Simulation summary

the RPA on the spins' coupling (on r²SCAN+U's orbitals) run on MnTiO3-I finished: FM stabilisation energy in the random-phase approximation (RPA) = -30 meV per magnetic atom